First-principles data

unsaturated bond on a Ge atom bonded to three O atoms, close to the interface of GeO2 on Ge(001), 3.7 Å into the amorphous GeO2 from interface 2, total charge 0, reaction: Ge-H + H2O → Ge-OH + H2 by r2SCAN meta-GGA (remark: one path at one site in one model; not checked against measurements) => E_rel of the initial state (ref. charge-neutral passivated site alone and free H2O) -0.56 eV, ETS − [E(neutral passivated site) + E(H2O, gas)] 1.65 eV
gallium dangling bond back-bonded to three nitrogen atoms near the interface of Al2O3 with the (0001) surface of Al0.25Ga0.75N, 0.9 Å into the Al0.25Ga0.75N from interface 1, the Ga face, (0001), of Al0.25Ga0.75N against Al2O3, total charge 0, reaction: Ga-H + H2O → Ga-OH + H2 by HSE06 hybrid DFT (remark: one path at one site in one model; not checked against measurements) => E_rel of the initial state (ref. charge-neutral passivated site alone and free H2O) 0.68 eV, ETS − [E(neutral passivated site) + E(H2O, gas)] 1.50 eV
an As dangling bond (backed by one As, one Ga and one In) near the interface of Al2O3 on As-terminated In0.5Ga0.5As(001), 1.3 Å into the In0.5Ga0.5As from interface 1, the upper As-terminated (001) face of In0.5Ga0.5As against Al2O3, total charge 0, reaction: As-H + H2O → As-OH + H2 by HSE06 hybrid DFT (remark: one path at one site in one model; an end point may not be fully relaxed; not checked against measurements) => E_rel of the initial state (ref. charge-neutral passivated site alone and free H2O) -0.18 eV, product-state energy referenced to the isolated neutral passivated defect and gaseous H2O 0.38 eV
N_2O≡Si dangling bond near the Si(001)/Si2N2O interface, 3.5 Å into the amorphous Si2N2O from interface 1, total charge 0, reaction: Si-H + H2O → Si-OH + H2 by HISS (remark: one path at one site in one model; not checked against measurements) => E_rel of the initial state (ref. charge-neutral passivated site alone and free H2O) 0.19 eV, ETS − [E(neutral passivated site) + E(H2O, gas)] 2.06 eV, product-state energy referenced to the isolated neutral passivated defect and gaseous H2O 0.06 eV
Si DB (Si_3 back-bonded) near SiO2/Si0.75Ge0.25(001), with Si0.75Ge0.25 strained to Si, 0.8 Å into the Si0.75Ge0.25 from interface 2, total charge 0, reaction: Si-F + H2O → Si-OH + HF by RPBE (remark: one path at one site in one model; may include a change elsewhere in the stack; not checked against measurements) => E_rel of the initial state (ref. charge-neutral passivated site alone and free H2O) 1.12 eV, ETS − [E(neutral passivated site) + E(H2O, gas)] 1.78 eV, product-state energy referenced to the isolated neutral passivated defect and gaseous H2O 1.46 eV
first-layer C_Si antisite with one dangling bond and three C nearest neighbors close to the SiO2 interface on the polar surfaces of 4H-SiC (model 4), 0.9 Å into the 4H-SiC from interface 1, the Si face, (0001), of 4H-SiC against SiO2, total charge 0, reaction: C-H + H2O → C-OH + H2 by HSE06 hybrid DFT (remark: one path at one site in one model; not checked against measurements) => E_rel of the initial state (ref. charge-neutral passivated site alone and free H2O) 0.29 eV, ETS − [E(neutral passivated site) + E(H2O, gas)] 5.12 eV
unsaturated Si bond (backing atoms Ge, Ge, Si) in the vicinity of the boundary between HfO2/SiO2 and Si0.75Ge0.25(001) constrained to the Si in-plane lattice parameter, 0.6 Å into the Si0.75Ge0.25 from interface 4, the lower (001) face of Si0.75Ge0.25 against SiO2, total charge 0, reaction: Si-F + H2O → Si-OH + HF by RPBE (remark: one path at one site in one model; not checked against measurements) => E_rel of the initial state (ref. charge-neutral passivated site alone and free H2O) 1.06 eV, ETS − [E(neutral passivated site) + E(H2O, gas)] 2.51 eV, product-state energy referenced to the isolated neutral passivated defect and gaseous H2O 1.27 eV
Si4O5N2 on Si(001), Si dangling bond (backed by three Si, a model of the Pb1 centre) near the interface, 1.0 Å into the Si from interface 2, total charge 0, reaction: Si-H + H2O → Si-OH + H2 by r2SCAN+rVV10 (remark: one path at one site in one model; the bonds that change differ from those named; not checked against measurements) => E_rel of the initial state (ref. charge-neutral passivated site alone and free H2O) -0.51 eV, ETS − [E(neutral passivated site) + E(H2O, gas)] 1.59 eV
Si DB with Si_2O backbonding near the interface of HfO2/SiO2/Si(001), 0.5 Å into the Si from interface 4, the lower (001) face of Si against SiO2, total charge 0, reaction: Si-H + H2O → Si-OH + H2 by HISS (remark: one path at one site in one model; the molecule starts bonded to another atom; not checked against measurements) => E_rel of the initial state (ref. charge-neutral passivated site alone and free H2O) -1.30 eV